Simulation summary

Formula	Symmetry	Case	Functional	Result
GdCoGe3	I4mm	-	HSE	magnetic moment per atom 1.39 μB/atom
In5GaAs4Sb2	P3m1	-	PET-OMAD-S (machine-learned potential)	ΔHf -0.13 eV atom⁻¹
stannite Cu2CdGeSe4	I-42m	-4.5% biaxial strain in the (100) plane, other dimensions held	GGA-PBEsol	E(ε) − E(0) 45.49 meV per atom; mean biaxial stress (tension positive) -7.742 GPa
InGaAlAs3	P3m1	-	r²SCAN	ΔHf -0.47 eV atom⁻¹